{"formula": "ordered AuGe₀.₅Si₀.₅S₂", "sg": "Fmm2", "xc": "r2SCAN meta-GGA", "density [g/cm^3]": 6.164, "avg. NN distance r_NN [Å]": 2.255, "a-axis length [Å]": 7.068, "cell length b [Å]": 8.701, "average Au-site bond length (4 nearest neighbors) [Å]": 2.547}
{"formula": "MoNbTiSi₆", "sg": "P2", "xc": "r2SCAN meta-GGA", "DOS within ~0.2 eV of E_F [states/eV per atom]": 0.307}
{"formula": "WSnBaO₆", "sg": "P312", "xc": "HSE06 hybrid DFT", "second-order elastic constant C13 [GPa]": 46.93, "second-order elastic constant C33 [GPa]": 93.61, "second-order elastic constant C44 [GPa]": 28.76, "ν (Hill average)": 0.320, "speed of sound (longitudinal, polycrystalline) [km/s]": 4.719, "isotropic aggregate V_S [km/s]": 2.430}
{"formula": "Sr2CdP2", "sg": "Cmc21", "xc": "PET-MAD-S 1.6 (machine-learned potential)", "G_H [GPa]": 30.12, "polycrystalline Young's modulus (Hill) [GPa]": 74.29, "ν (Hill average)": 0.233, "speed of sound (longitudinal, polycrystalline) [km/s]": 4.487, "isotropic aggregate V_S [km/s]": 2.647, "θ_D^el [K]": 291.0}
{"formula": "ordered MgS₀.₂Se₀.₈", "sg": "Immm", "case": "at 6 GPa", "xc": "PET-OMAD-S (machine-learned potential)", "lattice thermal conductivity at room temperature, averaged over x, y and z [W/mK]": 10.50, "average lattice thermal conductivity of the isotopically pure crystal at room temperature [W/mK]": 10.84}
{"formula": "AgLi2LaP2", "sg": "P-3m1", "xc": "PET-OMat-S+D3(BJ) (machine-learned potential)", "heat of formation [eV per atom]": -0.89}
{"formula": "WCu", "sg": "P4/mmm", "xc": "DFT-LDA", "average volume per atom [A^3/atom]": 13.3}
{"formula": "MoTiCN", "sg": "I4̄m2", "xc": "r2SCAN meta-GGA", "DOS within ~0.2 eV of E_F [states/eV per atom]": 0.563}
{"formula": "ordered In₀.₆Al₀.₄As₀.₆P₀.₄", "sg": "R3m", "xc": "r2SCAN meta-GGA", "electron effective mass m* [m0]": 0.09}
{"formula": "Hg3STe2", "sg": "Imm2", "xc": "DFT (PBEsol)", "average volume per atom [A^3/atom]": 31.2}
{"formula": "Cu₂Au₃La", "sg": "P6/mmm", "xc": "DFT (PBEsol)", "remark": "doubtful", "phonon-limited basal-plane resistivity at room temperature [uOhm cm]": 37.20, "electron-phonon coupling constant λ": 0.511}
{"formula": "VSbO5", "sg": "C2/c", "xc": "HISS", "electron effective mass m* [m0]": 1.28}